{"compound": "WTeO6", "space_group": "P21/c", "system": "element: O", "method": "r2SCAN, initial state alone", "mean initial-state O 1s core-level binding energy [eV]": 526.81, "span of 1s core-level energies over all oxygen sites without final-state effects [eV]": 0.09}
{"compound": "Ca2CuAlO4", "space_group": "No. 123", "system": "element: O", "method": "r2SCAN, initial state alone", "mean initial-state O 1s core-level binding energy [eV]": 526.94, "span of 1s core-level energies over all oxygen sites without final-state effects [eV]": 0.92}
{"compound": "Cu9O8(O2)", "space_group": "No. 2", "system": "element: O", "method": "r2SCAN, initial state alone", "mean initial-state O 1s core-level binding energy [eV]": 529.40, "span of 1s core-level energies over all oxygen sites without final-state effects [eV]": 1.75}